Simulation summary

Q: What does DFT-PBE give for ordered Hf0.25Zr0.75Si (Pmma) (using the HfTi3Si4 cell parameters)?
A: The calculated energy band gap is 0.00 eV.

Q: What does PBE+D3(BJ) give for SrPb3 (Pm-3m)?
A: The formation energy from the elements is -0.39 eV atom⁻¹.